| Crystal | Space group | Case | Method | net magnetic moment μ [μ_B/atom] |
|---|---|---|---|---|
| Sr2RuNbO6 | C2/m | +2% uniaxial strain along [010] | DFT-r2SCAN | 0.10 |
| PdFe3 | R-3m | - | WC | 2.11 |
| NiPtFeMn | Pmmm | - | SCAN | 2.04 |
| CsCl-type MnNi | - | - | DFT-r2SCAN | 2.33 |
| MnB4 | Pnnm | spins alternating (001) planes | DFT-PBE | 0.00 |
| Ca2VNbO6 | P21/m | - | PBE+U | 0.00 |
| Ni2CoFe | Pmm2 | (001)-plane biaxial strain: -3% | DFT-PBEsol | 1.38 |
| MnP-type FeP | - | - | DFT (LDA) | 0.00 |